MACE-MPA-0 (machine-learned potential) run on Sc₂BiO₄Br(101) surface [P4/mmm, No. 123], 3.6 Å film finished: surface energy = 0.47 J/m2
DFT-LDA run on Zn2CdHg3Te6 [Cm], (010) surface, 6.7 Å film finished: surface energy = 0.36 J/m2
DFT (PBEsol) run on EuMnCoAs₂(100) surface [I4̄m2, No. 119], 3.9 Å film (remark: doubtful) finished: surface energy = 1.29 J/m2
r2SCAN meta-GGA run on ordered Hf₀.₅Zr₀.₅N(001) surface [Pmmn, No. 59], 16.5 Å film (remark: doubtful: it includes the strain energy of another functional's geometry) finished: surface energy = 2.18 J/m2